Calculated properties

CoSn$_{2}$V$_{3}$(PO$_{4}$)$_{6}$ (space group #1) was studied in r²SCAN+U, where its average atomic basin volume of cobalt from Bader analysis equals 9.3 Å³, its average atomic basin volume of tin from Bader analysis equals 23.3 Å³, its average atomic basin volume of vanadium from Bader analysis equals 6.9 Å³, its average atomic basin volume of phosphorus from Bader analysis equals 2.8 Å³ and its average atomic basin volume of oxygen from Bader analysis equals 15.1 Å³. FeRu$_{4}$Zn$_{2}$Ge (space group #123) was studied in r²SCAN, where its average atomic basin volume of iron from Bader analysis equals 10.3 Å³, its average atomic basin volume of ruthenium from Bader analysis equals 15.7 Å³, its average atomic basin volume of zinc from Bader analysis equals 10.2 Å³ and its average atomic basin volume of germanium from Bader analysis equals 12.1 Å³. HfPd$_{6}$Sn (space group #123) was studied in r²SCAN, where its L* equals 81, its a* coordinate in CIELAB color space equals -1, its color parameter b* equals -4 and its C* equals 4. Within r²SCAN+rVV10, Cs6PdSb2 (space group R-3m) is found to have a mean net atomic charge of Cs from Bader analysis of 0.63 e, a mean net atomic charge of Pd from Bader analysis of -0.80 e and a mean net atomic charge of Sb from Bader analysis of -1.48 e. Within r²SCAN, TaWN (space group P4/nmm) is found to have an elastic tensor component C$_{11}$ of 620 GPa, an elastic tensor component C$_{12}$ of 224 GPa, an elastic tensor component C$_{13}$ of 204 GPa, an elastic tensor component C$_{33}$ of 560 GPa, an elastic tensor component C$_{44}$ of 162 GPa and an elastic tensor component C$_{66}$ of 263 GPa. Within r²SCAN, CsIrHF$_{6}$ (space group #1) is found to have a volume per atom of 17 Å³/atom. Cs$_{6}$BaO$_{4}$ (space group #186) was studied in r²SCAN+rVV10, where its enthalpy of formation equals -1.5 eV atom⁻¹. La$_{2}$MgFe$_{2}$ (space group #65) was studied in r²SCAN, where its L* equals 79, its a* coordinate in CIELAB color space equals 0.00, its color parameter b* equals 3 and its C* equals 3. Within r²SCAN, Ti4Se5S (space group C2/m) is found to have a reflectance at a wavelength of 450 nm of 28 %, a reflectance at a wavelength of 550 nm of 42 %, a reflectance at a wavelength of 633 nm of 47 % and a reflectance at a wavelength of 650 nm of 47 %. AgCuSO$_{4}$ (space group #82) was studied in r²SCAN, where its ab-plane effective electron mass equals 0.49 m₀ and its m$_{e}$*[001] equals 0.75 m₀. Within r²SCAN, BaRuTaO6 (space group P312) is found to have an elastic shear modulus of 38.4 GPa, an E of 102 GPa, a Poisson's ratio σ of 0.33, a volumetric mass density of 6.19 g/cm3, a bulk modulus −V(∂P/∂V) of 90.3 GPa and an A$_{U}$ of 1.3. NiP$_{2}$TeO$_{8}$ (space group #11) was studied in HSE, where its calculated band gap equals 5.0 eV.